DFT results

[HSE06] WC-type NbN (P-6m2), Cu substituting for Nb, 1 in 18: density of states within about 0.4 eV of the Fermi level = 0.095 states/eV per atom
[HSEsol] Al₃Pd₄Ti (R3̄m): density of states within about 0.4 eV of the Fermi level = 0.367 states/eV per atom